DFT results

Calculations on tetragonal YCoGa$_5$ (#123) (at 1.5 GPa) with DFT (PBE) yield a lowest zone-center optical phonon frequency (negative if imaginary) of 85.85 cm^-1.